Q: What does r²SCAN give for tetragonal InIrNSr2 (P4/mmm)?
A: The interband ε2 (3 eV) is 6.4 and the interband ε2 (5 eV) is 4.3.

Q: What does r²SCAN give for orthorhombic Hf4Ru3Zn (Pmmm)?
A: The interband ε2 (3 eV) is 16 and the interband ε2 (5 eV) is 13.

Q: What does r²SCAN give for tetragonal PdRh2Zr (P4/mmm)?
A: The interband ε2 (3 eV) is 30 and the interband ε2 (5 eV) is 9.2.

Task: estimate the r²SCAN result for trigonal Cu3Hf4Ir2 (P-3m1).
Answer: interband ε2 (0.5 eV) 69, interband ε2 (0.75 eV) 53, interband ε2 (1 eV) 40, interband ε2 (1.25 eV) 33, interband ε2 (1.5 eV) 29 and interband ε2 (2 eV) 18